Simulation summary

## Si(100)-(2×1):H with one H per dimer atom, reaction [C4H9O3P]H* + HfCl4 → [C4H9O3P]HfCl3* + HCl at a full inhibitor layer of butylphosphonic acid (bound by BuPO3H2 + H* → PC4H10O3* + H2; 5.1 per nm²), less one molecule per cell,, 1.18 nm² cell
rev-vdW-DF2//r2SCAN+rVV10 results
remark: not checked against measurements
ΔEr for non-interacting reactants going to non-interacting products: 0.55 eV

## surface reaction CH₃C(CH₂)(CH₃)NH₂_ads → CH₃C(CH)(CH₃)NH₂_ads + H_ads on single-crystal Ir(111)
optB88-vdW//rev-vdW-DF2 results
remark: not checked against measurements
reaction energy at infinite separation of the adsorbed species: -0.17 eV

## PO* dissociation to O* and P* on the Al/Ni-terminated NiAl(110) surface
r2SCAN+rVV10//rev-vdW-DF2 results
remark: not checked against measurements
reaction energy at infinite separation of the adsorbed species: -0.99 eV

## elementary step RuF₂* → RuF* + F* on the Ru/Si-terminated (110) surface of RuSi in the CsCl structure type
rev-vdW-DF2 results
remark: this method puts whole depositions too far uphill
reaction energy at infinite separation of the adsorbed species: -0.79 eV

## amorphous SiO2 with 4.1 OH per nm², reaction O-H* + Ti(NMe2)4 → O-Ti(NMe2)3* + HNMe2 (Ti(NMe2)4 = tetrakis(dimethylamido)titanium) at a full inhibitor layer of acetic acid (bound by AcOH + OH* → C2H3O2* + H2O; 3.4 per nm²), less one molecule per cell,, 1.45 nm² cell
optB88-vdW//r2SCAN+rVV10 results
remark: not checked against measurements; one patch of a glass that a learned potential made; the separated products may be too high; the slab has a lower form
ΔEr for non-interacting reactants going to non-interacting products: -1.18 eV

## the reaction MoO2Cl* → MoOCl* + O* on Si-terminated Mo5Si3(110)
rev-vdW-DF2 results
remark: this method puts whole depositions too far uphill
reaction energy at infinite separation of the adsorbed species: -0.35 eV

## *Al(CH₃)₃I → *Al(CH₃)₃ + *I on Al₃Ti(110) (Al-terminated)
RPBE//rev-vdW-DF2 results
remark: this method puts whole depositions too far uphill
reaction energy at infinite separation of the adsorbed species: -0.14 eV

## hydrogen-transfer step HCOOH* + Me-amd* → HCOO* + HMe-amd* over Ru(101̄5), HMe-amd: N,N'-dimethylacetamidine, Me-amd: N,N'-dimethylacetamidinate
r2SCAN+rVV10//rev-vdW-DF2 results
remark: not checked against measurements
reaction energy at infinite separation of the adsorbed species: -0.82 eV